DFT results

* Cu3Au-type PdAu3: PBEsol density of electronic states g(E) within roughly 0.4 eV on either side of the Fermi level 0.396 states/eV per atom
* (100) Rh3Ni2 surface [C2/m, #12], 7.5 Å film: PBE surface energy σ 2.12 J/m^2
* ordered Hf0.5Zr0.5O2 [I-4m2, #119]: PBEsol+U V/N 14.1 Å³ per atom
* (001) SnSe2 surface [Fd-3m, #227], 11.1 Å film: PBE electron affinity χ 5.40 eV; vs experiment: SnSe2 (P-3m1): electron affinity 5.18 eV (n-type)
* (11-20) ordered AlP0.5As0.5 surface [P3m1, #156], 7.9 Å film: PBE valence band maximum below the vacuum level 5.67 eV
* WS2, neutral sulfur vacancy in a sheet, 36-atom cell: PBEsol valence band maximum below the vacuum level 5.68 eV
* SrZnPF, (100) surface slab, about 8 Å thick, with Cd for the outermost Zn: optB88-vdW valence band maximum below the vacuum level 3.73 eV
* B3N2P [P3m1, #156], silicon substituting for phosphorus, 1 in 4: r²SCAN substitutional energy 1.47 eV
* CsTlSnF6 [P3m1]: PBE+SOC (remark: doubtful) me* 2.14 m0
* PtSe2, sheet: r²SCAN electron affinity χ 4.36 eV
* ordered Cd0.5Hg0.5Te0.5Se0.5 [R3m, #160]: PBE theoretical bandgap 0.00 eV
* InAlS3 [R3c]: PBE+D3 me* 0.15 m0
* ordered Sn0.5Ge0.5Se0.5Te0.5 [Pm, #6]: MACE-MPA-0 (machine-learned potential) (remark: doubtful: it includes the strain energy of another functional's geometry) E_form -0.24 eV atom⁻¹
* NiCr2Te4 [C2/m], (001) surface, 11.9 Å film: PBE vacuum work function 4.62 eV
* galena (PbS) [Fm-3m, #225]: r²SCAN G_VRH 31.56 GPa, modulus of elasticity (Hill average) 79.99 GPa, elastic tensor component C11 135.2 GPa, elastic tensor component C12 18.32 GPa, elastic tensor component C44 20.34 GPa, Hill-averaged Poisson ratio 0.267; vs experiment: shear modulus 32.6 GPa (galena, 293 K), Young's modulus 70.2 GPa (300 K, from measured sound speeds, ultrasonic pulse-echo), C11 127 GPa (rock salt, 300 K), C12 29.8 GPa (cubic), C44 25 GPa (single crystal), Poisson's ratio 0.28 (300 K, ultrasonic pulse-echo)
* (11-20) ordered SnSe0.5Te0.5 surface [R-3m, #166], 4.3 Å film: LAK electron affinity χ 3.53 eV
* Cu2PdSn [P21/m], (010) surface, 8.8 Å film: MACE-MPA-0 (machine-learned potential) surface energy σ 0.83 J/m^2
* In5AlP2As4 [Pm, #6], neutral antisite arsenic on the phosphorus sublattice (next to 2 Al and 2 In), 24-atom cell: PBE average outward displacement of the defect's nearest neighbors 0.058 Å, maximum host-atom displacement 0.065 Å
* (010) Ga3AlN3P surface [Cm, #8], 5.0 Å film: HSE06 valence band maximum below the vacuum level 5.93 eV
* BAs, carbon substituting for arsenic in a sheet, 1 in 16: PBE (remark: doubtful) net spin magnetisation per cell 0.000 Bohr magnetons, largest atomic spin magnetic moment 0.000 Bohr magnetons
* GeSiO4 [C2221], (110) surface, 15.0 Å film: LDA valence band maximum below the vacuum level 8.46 eV
* Y2Se3, neutral selenium vacancy (6-fold site) in a sheet, 35-atom cell: PBE valence band maximum below the vacuum level 5.34 eV
* TaN [P-62m], (10-10) surface, 12.1 Å film: PET-MAD-S 1.6 (machine-learned potential) surface energy σ 2.86 J/m^2
* fergusonite YNbO4 [C2/c, #15]: MACE-MPA-0+D3(BJ) (machine-learned potential) E_form -3.31 eV atom⁻¹
* ordered Cd0.4Hg0.2Zn0.4Te [Cm, #8]: Stillinger-Weber (force field) V/N 31.6 Å³ per atom
* Rh2O3(III)-type In2O3, neutral oxygen self-interstitial, 40-atom cell: r²SCAN maximum host-atom displacement 0.668 Å
* Hg3Zn5Se8 [Pm]: PBE+D3(BJ) theoretical ε(lowest unoccupied) − ε(highest occupied) 0.000 eV
* MnP-type ZrTe: optB88-vdW density of electronic states g(E) within roughly 0.2 eV on either side of the Fermi level 0.405 states/eV per atom
* ZrPtSi2 [Pmc21, #26], neutral silicon vacancy (next to 2 Pt, 4 Si and 4 Zr), 32-atom cell, from the pure elements: PBEsol defect formation enthalpy ΔHf 2.33 eV
* HfNbCN [R3m], neutral Hf-on-Nb antisite, 28-atom cell, from the pure elements: r²SCAN defect formation enthalpy ΔHf -1.30 eV
* LaYAl2O6 [R32, #155], neutral lanthanum vacancy, 40-atom cell: LDA (remark: doubtful: the moment doesn't fit the electron count, so bands are partly filled on this k-mesh) net spin magnetisation per cell 2.789 Bohr magnetons, largest atomic spin magnetic moment 0.242 Bohr magnetons
* ordered PbS0.5Se0.5 [Pmm2, #25], neutral antisite sulfur on the selenium sublattice, 32-atom cell: PBEsol average outward displacement of the defect's nearest neighbors -0.045 Å, maximum host-atom displacement 0.063 Å